{"compound": "rutile TiO2", "system": "(101) film strained 25% of the way to the lattice of SnO2, space group P1, the ideal rutile cell's axes", "method": "r2SCAN+rVV10", "remark": "not checked against measurements; its symmetry isn't settled; from finite fields, so perhaps 2-3% low", "optical relative permittivity parallel to a": 6.24, "high-frequency dielectric constant along b": 6.21, "electronic (ion-clamped) permittivity along c": 7.61}
{"compound": "anatase TiO2", "system": "(112) film at -0.5% biaxial strain, space group C2/c, the ideal anatase cell's axes a ≤ b", "method": "LDA", "remark": "the same calculation in PBEsol on the r2SCAN+rVV10 structure missed its lab check", "optical relative permittivity parallel to a": 6.90, "high-frequency dielectric constant along b": 6.90, "electronic (ion-clamped) permittivity along c": 6.28}